Calculated properties

Formula; Symmetry; Case; Theory; Remark; Result
CdTe; F-43m, #216; under uniaxial tension along [211], all other stress components relaxed; r2SCAN meta-GGA; -; "transverse strain (along [01-1], at 1% tensile strain) -0.4 %; transverse strain (along [01-1], at 2.5% tensile strain) -1.1 %; transverse strain (along [01-1], at 5% tensile strain) -2.0 %; transverse strain (along [01-1], at 7.5% tensile strain) -2.8 %; transverse strain (along [01-1], at 10% tensile strain) -3.6 %; transverse strain (along [01-1], at 12.5% tensile strain) -4.2 %"
TaAl3; I4/mmm, #139; D0₂₂, [110] uniaxial compression, all other stress components zero; r2SCAN meta-GGA; past the first instability in r2SCAN; "transverse strain (perpendicular to the load and to [001], at 14% compressive strain) 1.2 %; transverse strain (perpendicular to the load and to [001], at 16% compressive strain) 1.5 %; transverse strain (perpendicular to the load and to [001], at 18% compressive strain) 1.6 %; transverse strain (perpendicular to the load and to [001], at 20% compressive strain) 1.9 %; transverse strain (perpendicular to the load and to [001], at 22% compressive strain) 2.0 %; transverse strain (perpendicular to the load and to [001], at 24% compressive strain) 2.2 %"
NbAl3; I4/mmm; D022 structure, under a constant hydrostatic pressure of 4 GPa, in tension along [100], other stresses relaxed, stress and strain counted from the hydrostatic state; r2SCAN meta-GGA; -; "transverse strain (along [010], at 1% tensile strain) -0.4 %; transverse strain (along [010], at 2.5% tensile strain) -0.9 %; transverse strain (along [010], at 5% tensile strain) -1.7 %; transverse strain (along [010], at 7.5% tensile strain) -2.5 %; transverse strain (along [010], at 10% tensile strain) -3.3 %; transverse strain (along [010], at 12.5% tensile strain) -4.2 %"
NaCl; Fm-3m, #225; under uniaxial tension along [110], all other stress components relaxed; r2SCAN meta-GGA; -; "transverse strain (along [001], at 1% tensile strain) -0.1 %; transverse strain (along [001], at 2.5% tensile strain) -0.3 %; transverse strain (along [001], at 5% tensile strain) -0.6 %; transverse strain (along [001], at 7.5% tensile strain) -1.0 %; transverse strain (along [001], at 10% tensile strain) -1.5 %; transverse strain (along [001], at 12.5% tensile strain) -1.9 %"
TiAl; P4/mmm, #123; L1_0 structure under [001] compression, free to relax in all other stress components; r2SCAN meta-GGA; -; "transverse strain (perpendicular to the load and to [100], at 0.8% compressive strain) 0.3 %; transverse strain (perpendicular to the load and to [100], at 2% compressive strain) 0.7 %; transverse strain (perpendicular to the load and to [100], at 4% compressive strain) 1.4 %; transverse strain (perpendicular to the load and to [100], at 6% compressive strain) 2.2 %; transverse strain (perpendicular to the load and to [100], at 8% compressive strain) 3.1 %; transverse strain (perpendicular to the load and to [100], at 10% compressive strain) 4.0 %"
W; Im-3m, #229; ordered P-for-W substitution (1 per 16 W sites), neutral W15P supercell, space group Pm-3m, uniaxial tension along [100], transverse stresses relaxed; r2SCAN meta-GGA; -; "transverse strain (along [010], at 1% tensile strain) -0.3 %; transverse strain (along [010], at 2.5% tensile strain) -0.8 %; transverse strain (along [010], at 5% tensile strain) -1.5 %; transverse strain (along [010], at 7.5% tensile strain) -2.3 %; transverse strain (along [010], at 10% tensile strain) -3.1 %; transverse strain (along [010], at 12.5% tensile strain) -3.9 %"
RhAl; Pm-3m, #221; under uniaxial tension along [110], all other stress components relaxed; r2SCAN meta-GGA; past the first instability in r2SCAN; "transverse strain (perpendicular to the load and to [001], at 10% tensile strain) -2.1 %; transverse strain (perpendicular to the load and to [001], at 12.5% tensile strain) -2.6 %; transverse strain (perpendicular to the load and to [001], at 15% tensile strain) -3.0 %; transverse strain (perpendicular to the load and to [001], at 17.5% tensile strain) -3.5 %; transverse strain (perpendicular to the load and to [001], at 20% tensile strain) -4.0 %; transverse strain (perpendicular to the load and to [001], at 22.5% tensile strain) -4.5 %"
Re; P63/mmc, #194; under uniaxial tension along [0001], all other stress components relaxed; r2SCAN meta-GGA; in r2SCAN the structure is unstable, or nearly so, even before it's strained; "transverse strain (along [2-1-10], at 15% tensile strain) -2.6 %; transverse strain (along [2-1-10], at 17.5% tensile strain) -2.9 %; transverse strain (along [2-1-10], at 20% tensile strain) -3.2 %; transverse strain (along [2-1-10], at 22.5% tensile strain) -3.5 %; transverse strain (along [2-1-10], at 25% tensile strain) -3.8 %"
BaSnO3; Pm-3m, #221; cubic perovskite, [100] uniaxial-stress tensile loading, transverse and shear stresses relaxed; r2SCAN meta-GGA; -; "transverse strain (perpendicular to the load and to [010], at 1% tensile strain) -0.2 %; transverse strain (perpendicular to the load and to [010], at 2.5% tensile strain) -0.6 %; transverse strain (perpendicular to the load and to [010], at 5% tensile strain) -1.1 %"
CdSe; P63mc, #186; wurtzite, uniaxial tension along [10-10], all other stress components relaxed; r2SCAN meta-GGA; -; "transverse strain (perpendicular to the load and to [-12-10], at 15% tensile strain) -5.2 %; transverse strain (perpendicular to the load and to [-12-10], at 17.5% tensile strain) -6.3 %; transverse strain (perpendicular to the load and to [-12-10], at 19.3% tensile strain) -6.9 %; transverse strain (perpendicular to the load and to [-12-10], at 20% tensile strain) -7.1 %; transverse strain (perpendicular to the load and to [-12-10], at 20.6% tensile strain) -7.3 %; transverse strain (perpendicular to the load and to [-12-10], at 21.2% tensile strain) -7.1 %"
InP; P63mc, #186; wurtzite, uniaxial tension along [2-1-10], all other stress components relaxed; r2SCAN meta-GGA; -; "transverse strain (along [0001], at 15% tensile strain) -3.0 %; transverse strain (along [0001], at 17.5% tensile strain) -3.8 %; transverse strain (along [0001], at 20% tensile strain) -4.5 %; transverse strain (along [0001], at 22.5% tensile strain) -5.2 %; transverse strain (along [0001], at 25% tensile strain) -6.1 %; transverse strain (along [0001], at 27.5% tensile strain) -7.0 %"
PtAl2; Fm-3m; fluorite-type structure, under a constant hydrostatic pressure of 8 GPa, in tension along [100], other stresses relaxed, stress and strain counted from the hydrostatic state; r2SCAN meta-GGA; past the first instability in r2SCAN; "transverse strain (along [010], at 55% tensile strain) -13.9 %; transverse strain (along [010], at 57.5% tensile strain) -14.2 %; transverse strain (along [010], at 60% tensile strain) -14.5 %; transverse strain (along [010], at 62.5% tensile strain) -14.9 %; transverse strain (along [010], at 65% tensile strain) -15.3 %"